DFT results

At the DFT-LDA level, an atomically thin sheet of Bi$_{5}$SbSe$_{3}$Te$_{6}$ (space group Cm, #8) (1L) (remark: doubtful) shows an ionization potential (IP) of 5.47 eV.
At the GAM level, the (110) surface of PdNiZnIn (space group F-43m) (4.3 Å film) shows a surface energy per unit area of 1.05 J/m^2.
At the TASK level, an YCuO$_{3}$(1 0 0) slab (space group Pnma, #62) (12.4-Å-thick slab) shows an ionization potential (IP) of 5.76 eV.
According to r2SCAN meta-GGA, a FeCu$_{2}$Al$_{4}$(10$\bar{1}$1) slab (space group R$\bar{3}$m, #166) (10.5-Å-thick slab) has a N(E) within ~0.2 eV of E$_{F}$ of 0.389 states/eV per atom.